Q: What does HSEsol give for rock-salt zirconium monocarbide (Fm-3m) ([111] axis strained by +2%, remaining dimensions unchanged)?
A: The calculated band gap is 0.0 eV.

Task: estimate the hybrid DFT (HSE06) result for MgCd4O5 (I-4).
Answer: calculated band gap 1.6 eV

Q: What does hybrid DFT (HSE06) give for MgZn5O6 (P-3m1) (at p = 6 GPa)?
A: The calculated band gap is 3.3 eV.

Task: estimate the HISS result for Al2N (R-3m).
Answer: calculated band gap 0.0 eV

Task: estimate the hybrid DFT (HSE06) result for thallium bismuth sulfide (R3m) (at the lattice parameters of TlBiSe2).
Answer: calculated band gap 1.5 eV
When unstrained TlBiS2 (R-3m) is measured, the band gap is 0.4 eV.

Task: estimate the hybrid DFT (HSE06) result for CaScTaAu2 (I-4m2) (at the lattice parameters of CaScTaIr2).
Answer: calculated band gap 0.0 eV

Q: What does PBEsol+SOC give for MnIr (Cmmm) (remark: not the ground state)?
A: The calculated band gap is 0.0 eV.

Task: estimate the DFT (r2SCAN) result for ZrAl2Si2 (P-3m1).
Answer: calculated band gap 0.0 eV

Q: What does PBEsol+D3(BJ) give for Cd2Si2AsSb3 (C2) (remark: doubtful: the gap is so narrow that the bands may be crossed or inverted)?
A: The calculated band gap is 0.1 eV.

Q: What does hybrid DFT (HSE06) give for SnGe2 (P-3m1) (+0.5% isotropic strain within the (0001) plane)?
A: The calculated band gap is 0.0 eV.

Task: estimate the DFT (r2SCAN) result for tetragonal perovskite lead titanium oxide (-2.4% axial strain in the [100] direction).
Answer: calculated band gap 2.2 eV

Q: What does hybrid DFT (HSE06) give for Cs2PbCl4Br2 (I4/mmm)?
A: The calculated band gap is 2.2 eV.

Q: What does WC give for Nb2CuC (P63/mmc)?
A: The calculated band gap is 0.0 eV.

Task: estimate the hybrid DFT (HSE06) result for Ta2WAl3 (R-3m).
Answer: calculated band gap 0.0 eV

Task: estimate the hybrid DFT (HSE06) result for LiCu2BiS4 (I-42m) (+1.5% biaxial strain in the (001) plane) (remark: doubtful).
Answer: calculated band gap 0.3 eV

Q: What does DFT-PBEsol give for RbAuICl (R3m)?
A: The calculated band gap is 3.1 eV.

Task: estimate the hybrid DFT (HSE06) result for Pd3In (R-3m).
Answer: calculated band gap 0.0 eV

Task: estimate the DFT (LDA) result for Ta2AuAl (P4/mmm).
Answer: calculated band gap 0.0 eV

Task: estimate the hybrid DFT (HSE06) result for TaNb3BC3 (Cm).
Answer: calculated band gap 0.0 eV

Q: What does DFT (LDA) give for Sn2PtS3Se3 (P3m1) (-1.2% axial strain in the [0001] direction) (remark: doubtful: the gap is so narrow that the bands may be crossed or inverted)?
A: The calculated band gap is 0.1 eV.

Q: What does DFT (LDA) give for cobalt digermanide (Cmce) ([001]–[100] shear strain: +1.8%)?
A: The calculated band gap is 0.0 eV.
As measured, unstrained CoGe2 (phase not stated) has a band gap of 0 eV (metallic, no gap).

Task: estimate the r2SCAN-L result for Hf3Se2 (I4/mmm) (+0.5% axial strain in the [110] direction).
Answer: calculated band gap 0.0 eV

Task: estimate the hybrid DFT (HSE06) result for LuMoO4Br (P-1).
Answer: calculated band gap 3.1 eV

Q: What does evGW@r2SCAN give for rock-salt magnesium selenide (Fm-3m)?
A: The calculated band gap is 3.5 eV.
As measured, MgSe (zinc blende, F-43m) has a band gap of 4.05 eV (300 K).